amorphous InGaZnO_x (In/Ga/Zn molar ratio 1/4/1), O atom (bonded to 2 In and 2 Ga; to 1 In, 2 Ga and 1 Zn without the defect; 3.00 Å from the defect) at an O vacancy (charge 0; the missing O was bonded to 1 In and 2 Ga; nearest metals In at 1.2 Å, Ga at 1.6 Å, Ga at 3.2 Å, Ga at 3.3 Å and Ga at 3.4 Å); HSE06 on r2SCAN geometries (remark: such values missed their lab check; a learned potential made the glass; includes a lasting rearrangement of the glass); ¹⁷O quadrupolar coupling constant C_Q -4.73 MHz
reaction AlH3(N(CH3)3)* → AlH3* + N(CH3)3* on Ir(111) precovered with 3.1 acac per nm², 1.61 nm² cell, acac: acetylacetonate; harmonic transition-state theory on rev-vdW-DF2 (remark: this method missed its lab check on clean surfaces' barriers; a bond is so stretched that an adsorbate may be little more than its pieces; the layer rearranges into a higher form than its reference, and a lower one may exist; an adsorbed state may be short-lived; it may split as it lands; the layer has a lower arrangement that the search missed; the barrier may be far too high, as the path may not begin at the reactant's lowest pose; the search may have missed a lower arrangement of the layer; only an estimate, as no saddle converged; may be too fast, as any rise to the separated fragments isn't counted); log10 of the forward rate coefficient in s⁻¹ at 200 °C -1.5; log10 of the forward rate coefficient in s⁻¹ at 300 °C 1.3; log10 of the forward rate coefficient in s⁻¹ at 400 °C 3.3
solid W(C12H21N2)2(NtBu)O (C12H21N2 has SMILES Cc1c(C(C)(C)C)n[n-]c1C(C)(C)C), molecular solid, P-1, 4 f.u. per primitive cell, assumed isostructural with the molybdenum analogue; PBE0-D4//rev-vdW-DF2 (remark: the same calculation in rev-vdW-DF2 missed its lab check on differences between like compounds); ΔE_sub (static, no vibrations) 136.9 kJ/mol; sublimation enthalpy at 298 K from the static energy with a −2RT correction 131.9 kJ/mol; D4 vdW part of the vibrationless sublimation energy 162.4 kJ/mol
SnO2 in the amorphous state, one Kr atom, at one cell's bottleneck, in a ring of 5 Sn and 5 O atoms, centred 1.56 Å from the nearest atom of the undisturbed glass, closest contact Kr to O 2.45 Å; r2SCAN on r2SCAN+rVV10 geometries (remark: not checked against measurements; a learned potential made the glass; bonds of the glass change; a lower path may be missing); activation energy of permeability (peak of the lowest-barrier path across the glass, gas-phase reference) 6.38 eV; diffusion activation energy E_D (maximum along the most favourable pathway through the glass, measured from the most stable site) 3.57 eV
reaction Ru(acac)3(g) + 7 AlH3(N(CH3)3)(g) → RuAl6(s) + AlH2(acac)(g) + 7 N(CH3)3(g) + 2 CH3CHCH2(g) + 4 CO(g) + 21/2 H2(g), acac: acetylacetonate; RPBE//rev-vdW-DF2 (remark: this method missed its lab check, putting depositions too far uphill); reaction energy from total electronic energies -1.50 eV; reaction free energy at 200 °C with each gas at 1 bar -13.24 eV; reaction free energy at 300 °C with each gas at 1 bar -15.46 eV; reaction free energy at 400 °C with each gas at 1 bar -17.68 eV
o-phase Hf0.5Zr0.5O2 MIM stack (TiN(111) electrodes, O excess of 5.6 atoms nm⁻²), N atom (bonded to 6 Ti at 2.06 to 2.16 Å; 3.0 Å from the defect's centre; 1.1 Å into the electrode from the electrode's outer plane that the polarization points towards) at Cl on O's site (1.5 Å into the orthorhombic Hf0.5Zr0.5O2 from the electrode's outer plane that the polarization points towards) in a stack; PBEsol ΔSCF on r2SCAN geometries (remark: atoms' shifts narrowly missed their lab check; one small model of the interface; the oxide has a head-to-head domain wall); Fermi-level-referenced N 1s binding energy (calibrated with one measured line) 397.80 eV; N 1s XPS chemical shift from the mean line of the electrode interior in the defect-free stack 0.56 eV; initial-state component of the N 1s binding-energy shift, referenced to the average peak position inside the electrode in the defect-free structure 0.43 eV; contribution of final-state effects to the nitrogen 1s XPS shift from the mean peak position inside the electrode of the defect-free system 0.13 eV
W(110)-(2×1) with 0.5 ML of O in threefold hollow sites, C atom (in C3H9Si; bonded to 3 H and Si; one of 3 alike) of reacted SiMe3Cl (split into C3H9Si (on O) and Cl (on W)), θ = 0.88 nm⁻²; r2SCAN+rVV10 (remark: other products may be lower); bond length d(C-H) 1.09 Å; bond length d(C-Si) 1.86 Å; Δz above the uppermost heavy atom of the adsorbate-free surface 2.4 Å
pristine Ta(110) surface, reaction B2H6 → H* + B2H5* (dissociative adsorption), A = 1.23 nm² per surface cell; RPBE//r2SCAN+rVV10 (remark: not checked against measurements; other bonds change too); energy change on going from the separated reactants to the product -3.59 eV
WC (P-6m2, #187), vacancy-mediated migration of rhodium, replacing carbon, with a carbon-site vacancy as its partner; r2SCAN (remark: not checked against measurements; the host rearranges differently round the pair and the lone vacancy); binding energy of the solute–vacancy pair (positive values mean binding) 1.16 eV
O out-diffusion at the N-terminated ε-TaN(10-11) surface, 1.2 O atoms/nm², from the lowest-energy site at a depth of 2.15–4.3 Å to the lowest-energy site within 2.15 Å below the surface; rev-vdW-DF2 (remark: not checked against measurements; the saddle leads to a state with a displaced host atom; not the effective barrier, as the route passes a lower minimum that would trap the atom); saddle-point energy relative to the initial site, ZPE not included 1.60 eV
NbAl3 (I4/mmm, #139), B(i) defect, ground-state configuration, B adjacent to 4 Al and 2 Nb, for B2H6 reacting to give dissolved B and free H2; r2SCAN (remark: not checked against measurements); heat of solution without zero-point correction 1.79 eV; solution energy E_sol including zero-point energy 1.47 eV
H3PO4 attack in water on the Si-O bond of SiF-O at a corner of the otherwise H-terminated prism Si6O9, on its inter-triangle edge (cluster model of SiO2), 3 additional explicit water molecules, 1 M etchant, associative mechanism; ωB97M-V/SMD//B3LYP-D4 (remark: this method missed its lab check); electronic energy of the entrance-channel complex relative to the separated-reactant asymptote -34.0 kJ/mol; E_el(TS1, Si-O formation) − E_el(separated reactants) -23.9 kJ/mol; electronic energy of INT1 (adduct) relative to the isolated reactants -31.1 kJ/mol; electronic energy of transition state 2 with respect to the isolated reactants, Si-O formation and H transfer -10.7 kJ/mol; ΔE_elec of INT2 (adduct) vs. separated reactants -33.3 kJ/mol; ΔE(TS3, H transfer) relative to isolated reactants -9.2 kJ/mol
H-terminated GaP(001)-(2×2), reaction Si2H6(g) + H* → SiH3* + SiH4(g) (exchange with a surface group; the molecule's Si atom bonds to the surface group's H atom, and the rest of the molecule stays on the surface) at a surface P atom, every dimer carrying one H, 1.18 nm² lateral cell; RPBE//r2SCAN+rVV10 (remark: not checked against measurements); intrinsic activation energy (adsorbed state to transition state) 1.60 eV; energy of the transition state with respect to the infinitely separated reactants 1.96 eV; reverse barrier from the adsorbed products 1.40 eV; overall barrier height including desorption, max(E_j − E_i) over all states i and later states j 1.96 eV
4.4 HF/nm² adsorbed on fluorinated α-Al2O3(0001) with an initial bridging-F coverage of 15.3 nm⁻², surface area of 1.37 nm² per cell; HSE06//r2SCAN+rVV10 (remark: a rebuilt layer, which a real surface needn't reach); valence band maximum of the slab's upper half relative to vacuum -9.92 eV; LUMO level of the upper half of the slab relative to vacuum -1.77 eV
bixbyite In2O3 (Ia-3), N on O's site next to a vacancy of In, on the In site with 6 O neighbours at a mean 2.19 Å, net spin 1 μB at charge +1 and 2 μB at charge 0, in a metastable form at charge +1; HISS + one-dimensional multiphonon theory with HSE06 coupling (remark: one charge is never the lowest (negative U); other routes probably dominate; such values missed their lab check badly, and real capture can be far faster); electron capture cross section by direct multiphonon emission at 300 K for the defect in charge state +1 8.9e-16 cm²
intergranular diffusion of B along the Σ9 (221)[1-10] symmetric tilt boundary in fcc Rh; r2SCAN (remark: this method missed its lab check); ΔE_seg (reference: most stable solute site in bulk Rh, negative = segregation favored) -1.08 eV
molybdenum (100) (clean starting surface, added chlorine coverage 5.1 nm⁻²), recoil ejection of MoCl from the surface, outward-normal kick to the whole MoCl group incl. shared ligands, 9 Mo-Mo and 1 Cl-Mo bonds to the surface, Mo 2.12 Å below the highest atom, 0.79 nm² cell, 0 K, single trajectory at 8.187 eV recoil; r2SCAN molecular dynamics; upward displacement of the MoCl after 176.04 fs 3.51 Å; upward displacement of the MoCl after 229.62 fs 4.02 Å
zircon-type HfSiO4, (La(Hf)–F(O)) defect complex, charge -1, spin 1/2, about Cs symmetry, nucleus: O with 1 Si at 1.64 Å and 2 Hf at 2.08 to 2.18 Å, 1.64 Å from the atom with the most spin; r2SCAN on HSE06 geometries (remark: this charge is never the stable one); quadrupolar coupling constant χ of oxygen-17 -2.45 MHz; atomic spin population (Voronoi partitioning) 0.071 electrons
diffusion of the B interstitial or interstitialcy along the Σ5 (310)[001] symmetric tilt grain boundary in diamond-cubic Si, charge 0; PBEsol (remark: not checked against measurements); migration activation energy E_a,m parallel to [001] 0.90 eV; migration activation energy E_a,m parallel to [1-30] 1.01 eV
Ni2Si (Pnma, #62), suspended (010)-oriented film, 0.74 nm in thickness,, 4 atomic layers thick, [100] transport at 300 K, states projected onto atom-centered spheres; r2SCAN; fraction of the ballistic conductance carried by layer 1 from the top (Ni/Si) 27.4 %; fraction of the ballistic conductance carried by layer 2 from the top (Ni/Si) 22.6 %
the reaction 3/2 Mo2N(s) + MoCl5(g) → 5/2 MoCl2(s) + 3/2 MoN(s); optB88-vdW//rev-vdW-DF2 (remark: this method missed its lab check, putting depositions too far uphill); reaction energy from total electronic energies -3.38 eV; reaction free energy at 200 °C with each gas at 1 bar -2.05 eV; reaction free energy at 300 °C with each gas at 1 bar -1.80 eV; reaction free energy at 400 °C with each gas at 1 bar -1.54 eV
Ru on the Ni site at the (111) twin boundary in MnP-type NiSi, boundary loaded with 0.88 solute atoms per nm²; r2SCAN + Landauer transport (remark: this method missed its lab check on pure metals' clean boundaries; may not be converged); added area-specific resistance vs. the undoped boundary 0.060 fΩ m²; resistance-area product 1.61 fΩ m²; mean reflection coefficient for electrons 49.7 %; Landauer conductance per unit area 0.3079 ×10¹⁵ S/m²
product complex of the gas-phase protolysis Mo((CH3)3CN)2(N(CH3)2)2 + CH3OH → Mo((CH3)3CN)2(N(CH3)2)(CH3O) + HN(CH3)2, calculated as a singlet; ωB97M-V//ωB97X-D3(BJ) (remark: not checked against measurements); relative enthalpy at 298 K (vs. separated reactants) -65.4 kJ/mol
NbSi2 (P6_222, #180), Mo(Si) defect; RPBE on r2SCAN geometries (remark: not checked against measurements); Mo impurity formation energy, referenced to bulk Mo and bulk Si 2.34 eV